First-principles data

According to PBE, P substituting for Ge in SnGe (F-43m) (6.25% P) has a density of states within about 0.4 eV of the Fermi level of 0.132 states/eV per atom.
According to PBEsol, alpha-Al11La3 has a density of states within about 0.4 eV of the Fermi level of 0.382 states/eV per atom.
According to AM05, the point defect B_{N} (next to 4 Nb and 2 Ta) in ordered Ta0.5Nb0.5N (No. 44) (25% B doping) has a density of states within about 0.4 eV of the Fermi level of 0.550 states/eV per atom.
At the RPBE level, Ti2CN (R-3m) shows a density of states within about 0.4 eV of the Fermi level of 0.319 states/eV per atom.
At the WC level, Ta (Im-3m) shows a density of states within about 0.4 eV of the Fermi level of 1.314 states/eV per atom.
At the r2SCAN level, the point defect Sc_{Zr} in cubic cobalt hexafluorozirconate (No. 225) (substituted fraction x = 1/4) (remark: doubtful: the cells may be in different spin or electronic states, so their differences needn't come from the stated change) shows a density of states within about 0.4 eV of the Fermi level of 0.381 states/eV per atom.
According to PBEsol, the point defect O_{N} (next to 6 Zr) in CHf2N3Zr2 (No. 160) (substituted fraction x = 1/12) has a density of states within about 0.4 eV of the Fermi level of 0.271 states/eV per atom.
At the PBE level, the point defect O_{N} (site 2 of 2) in delta-molybdenum mononitride (No. 186) (12.5% O doping) shows a density of states within about 0.4 eV of the Fermi level of 0.387 states/eV per atom.
At the PBEsol level, the point defect Zn_{Al} (site 1 of 3) in intermetallic MoAl5 (No. 182) (substituted fraction x = 1/30) shows a density of states within about 0.4 eV of the Fermi level of 0.211 states/eV per atom.
According to PBEsol, the point defect V_{Zr} (q = 0) in ordered Zr0.5Ti0.5N (No. 156) (supercell size: 36 atoms) has a density of states within about 0.4 eV of the Fermi level of 0.318 states/eV per atom.
At the r²SCAN+D3(BJ) level, a neutral P vacancy (site 1 of 2) in Nb4AsP3 (C2) (32-atom cell) shows a density of states within about 0.4 eV of the Fermi level of 0.349 states/eV per atom.
At the PBEsol level, S4Se3Sn3TeTi (No. 8) shows a density of states within about 0.4 eV of the Fermi level of 0.307 states/eV per atom and an energy of mixing from TiSn3S4Te4 and TiSn3S4Se4 in the C2/m structure of -2.950 meV/atom.
According to WC, nickel palladium platinum silicide (Ni3PdPt2Si3) (No. 38) has a density of states within about 0.4 eV of the Fermi level of 0.271 states/eV per atom.
At the GFN1-xTB (tight binding) level, the point defect V_{Si} (q = 0) in ordered Ge0.25Si0.75 (No. 148) (supercell size: 32 atoms) shows a density of states within about 0.4 eV of the Fermi level of 0.300 states/eV per atom.
At the MS2 level, the point defect C_{B} in dicobalt boride (No. 140) (25% C doping) shows a density of states within about 0.4 eV of the Fermi level of 0.595 states/eV per atom, a spin polarisation near the Fermi level of -43.84 %, a net spin moment of the cell of 9.882 μB and a largest spin moment on one atom of 1.294 μB.
At the r2SCAN level, MoReS2Te2 (No. 44) shows a density of states within about 0.4 eV of the Fermi level of 0.394 states/eV per atom.
At the optB88-vdW level, titanium tungsten rhenium sulfide (TiW2ReS8) (No. 25) shows a density of states within about 0.4 eV of the Fermi level of 0.408 states/eV per atom.
At the AM05 level, Th4AsP3 (Im-3m) shows a density of states within about 0.4 eV of the Fermi level of 0.691 states/eV per atom.
According to LDA, the point defect Mg_{Y} (q = 0) (next to 6 Mg and 6 Y) in intermetallic MgY2 (No. 155) (supercell size: 24 atoms) has a density of states within about 0.4 eV of the Fermi level of 1.285 states/eV per atom.
According to LDA, the point defect V_{C} (q = 0) in CHfNNb (No. 160) (supercell size: 28 atoms) has a density of states within about 0.4 eV of the Fermi level of 0.353 states/eV per atom.
At the PBE+rVV10L level, NbWAl6 (Cmmm) (remark: doubtful) shows a density of states within about 0.4 eV of the Fermi level of 0.344 states/eV per atom.
At the LAK level, tantalum rhenium silicide (TaReSi4) (No. 2) shows a density of states within about 0.4 eV of the Fermi level of 0.174 states/eV per atom.
According to LAK, the point defect V_{Ti} (q = 0) in hafnium titanium nitride (Hf2TiN3) (No. 164) (supercell size: 48 atoms) has a density of states within about 0.4 eV of the Fermi level of 0.312 states/eV per atom.
According to rev-vdW-DF2, rock-salt indium(III) nitride has a density of states within about 0.4 eV of the Fermi level of 0.181 states/eV per atom.
According to PBEsol, a neutral Ge vacancy (site 1 of 4) in W5Ge4Si6 (P1) (30-atom cell) has a density of states within about 0.4 eV of the Fermi level of 0.321 states/eV per atom.
At the PBEsol level, a neutral H interstitial in VIr3 (Pm-3m) (32-atom cell) shows a density of states within about 0.4 eV of the Fermi level of 0.657 states/eV per atom.
At the LDA+SOC level, the point defect Ni_{Pd} in intermetallic LiPdAl2 (No. 225) (25% Ni doping) (remark: doubtful) shows a density of states within about 0.4 eV of the Fermi level of 0.221 states/eV per atom.
According to optB86b-vdW, hafnium tungsten nitride (HfWN2) (No. 187) has a density of states within about 0.4 eV of the Fermi level of 0.188 states/eV per atom.
At the r²SCAN+rVV10 level, tantalum niobium nitride (TaNb2N3) (No. 189) shows a density of states within about 0.4 eV of the Fermi level of 0.172 states/eV per atom.
At the GFN1-xTB (tight binding) level, TaMo3S8 (P-6m2) shows a density of states within about 0.4 eV of the Fermi level of 0.193 states/eV per atom.
According to LDA, ordered Pt5TlAs0.5P0.5 (No. 47) has a density of states within about 0.4 eV of the Fermi level of 0.249 states/eV per atom.
According to PBE, the point defect V_{P} (q = 0) (site 2 of 2) in AsGa5N2P2 (No. 160) (supercell size: 40 atoms) has a density of states within about 0.4 eV of the Fermi level of 0.116 states/eV per atom.